DFT results

ZnTe (F-43m), vacancy on Zn's site, charge -2 by hybrid DFT (HSE06) (remark: a lower structure may have been missed; this charge state may not be the stable one) -> distance from the vacant site to Te (the 4 nearest Te) 2.50 Å